When LuNiB4 [Pbam, No. 55] (r2SCAN-relaxed structure, c < a < b) is calculated with r2SCAN + Boltzmann transport with a constant mean free path (remark: not checked against measurements), the transverse ordinary magnetoresistance Δρ/ρ0 (three-axis mean, B × mean free path = 100 T·nm) is 2.2 %, the transverse ordinary magnetoresistance Δρ/ρ0 (three-axis mean, B × mean free path = 1000 T·nm) is 55 %, the longitudinal orbital magnetoresistance Δρ/ρ at Bℓ = 100 T nm, averaged over three axes is 1.2 % and the longitudinal orbital magnetoresistance Δρ/ρ at Bℓ = 1000 T nm, averaged over three axes is 22 %.
When the gas-phase reaction GaF3 + H2S → GaF2(SH) + HF is calculated with ωB97M(2)//PBE0-D3(BJ) (remark: not checked against measurements), the heat of reaction at 298 K (ΔH, negative if exothermic) is -22.1 kJ/mol.
We ran r2SCAN+rVV10 on polar orthorhombic (Pca21) HfO2 with N on 6.25% of the anion sites and compensating vacancies on 3.12% of the O sites (stress-free, Hf32O58N4 cell, uniform polarization reversal through the tetragonal structure) (remark: the tetragonal structure is distorted) and found that its V/N_cation at the transition state is 33.10 Å^3 and its calculated band gap (at the transition state) is 4.00 eV.
When the PtSi(011) slab with one S atom substituted at the Pt site 4.0 Å below its Si-terminated surface (lattice parameters b < a < c) is calculated with BEEF-vdW on rescaled rev-vdW-DF2 geometries (remark: the same calculation in rev-vdW-DF2 missed its lab check on pure metals), the substitution energy of S for Pt (S referenced to gas-phase H2S minus H2, Pt to solid Pt) is 2.96 eV.